Substitutional hafnium on the vanadium site (Hf_V) in VAl2B2O7 (R32, #155) (on 1 of 4 sublattice sites) was studied in DFT (PBEsol), where its substitution energy equals 0.50 eV.
Substitutional aluminum on the indium site (AlIn) in Ba2AuInO4 (P4/mmm, #123) (on 1 of 4 sublattice sites) was studied in r2SCAN+rVV10, where its substitution energy equals -3.68 eV.
Within PET-OMat-S+D3(BJ) (machine-learned potential), Al substituting for Sn in ZrSnS2Se2 (P-3m1) (1 in 4) is found to have a substitution energy of -0.74 eV.
Within rVV10, Zn substituting for Ni in MgScNi4 (F-43m) (1 in 16) (remark: doubtful: it includes the strain energy of another functional's geometry) is found to have a substitution energy of 0.07 eV.
O substituting for N (site 2 of 3) in Ti3VCN3 (R3m) (1 in 12) was studied in HSE06 hybrid DFT (remark: doubtful: it includes the strain energy of another functional's geometry), where its substitution energy equals -2.02 eV.
Within DFT (PBEsol), substitutional magnesium on the titanium site (MgTi) (next to 4 Ir, 4 Rh and 4 Ti) in Ti3IrRh2 (P4/mmm, #123) (on 1 of 12 sublattice sites) is found to have a substitution energy of 0.32 eV.
Substitutional tantalum on the titanium site (TaTi) (3-fold site) in Ti2CoAl (Cm, #8) (on 1 of 18 sublattice sites) was studied in MS-PBEl (remark: doubtful: it includes the strain energy of another functional's geometry), where its substitution energy equals 0.22 eV.
Within PET-MAD-S 1.6 (machine-learned potential), Cl substituting for S (site 3 of 3) in Cd3S2Te (Fdd2) (1 in 8) is found to have a substitution energy of 0.17 eV.
Within MACE-MPA-0 (machine-learned potential), substitutional titanium on the scandium site (TiSc) in SrMgSc2Au4 (R-3m, #166) (on 1 of 8 sublattice sites) is found to have a substitution energy of 1.05 eV.
Within HSE06 hybrid DFT, Fe substituting for Mo in MgMoN2 (P63/mmc) (1 in 8) (remark: doubtful: it includes the strain energy of another functional's geometry) is found to have a substitution energy of 3.98 eV.
Substitutional antimony on the selenium site (Sb_Se) (site 4 of 5) in Mo3VS3Se5 (P3m1, #156) (on 1 of 15 sublattice sites) was studied in rVV10, where its substitution energy equals 1.90 eV.
Within BEEF-vdW, substitutional gallium on the germanium site (GaGe) (next to 3 S) in Ge5SSe3Te (R3m, #160) (on 1 of 20 sublattice sites) (remark: doubtful: it includes the strain energy of another functional's geometry) is found to have a substitution energy of -0.12 eV.